First-principles data

Calculations on the reaction Ir(cod)(Cp)* → Ir(cod)* + (Cp)* on Ir(211) precovered with 7.7 O per nm² (1.82 nm² cell, cod: 1,5-cyclooctadiene) with optB88-vdW//rev-vdW-DF2 (remark: the same calculation in rev-vdW-DF2 missed its lab check on clean surfaces' barriers; DFT didn't follow the whole path) yield an activation barrier from the adsorbed reactant of 0.90 eV. With RPBE//rev-vdW-DF2, we obtain for the reaction Al(Me-amd)(CH3)* → Al(Me-amd)* + CH3* on Al-terminated NiAl(100) (Me-amd: N,N'-dimethylacetamidinate) (remark: the barrier may be too low, as DFT didn't follow the whole path) an activation barrier from the adsorbed reactant of 1.25 eV. With rev-vdW-DF2, we obtain for the cleavage of CH3CH2I* into C2H5* and I* on the (111) face of rhodium predosed with 2.5 Me-amd per square nanometre (1.57 nm² cell, Me-amd: N,N'-dimethylacetamidinate) (remark: this method missed its lab check on clean surfaces' barriers) an activation barrier from the adsorbed reactant of 0.37 eV and a reverse activation barrier from the separately adsorbed products of 1.87 eV. With optB88-vdW//rev-vdW-DF2, we obtain for the reaction Ru(Me-amd)2(CO)2* → Ru(CH3NC(CH3)NCH2)(Me-amd)(CO)2* + H* on Ru(10-15) precovered with 5.9 Si per nm² (1.69 nm² cell, Me-amd: N,N'-dimethylacetamidinate) (remark: the same calculation in rev-vdW-DF2 missed its lab check on clean surfaces' barriers; an adsorbed state may be short-lived) an activation barrier from the adsorbed reactant of 0.94 eV.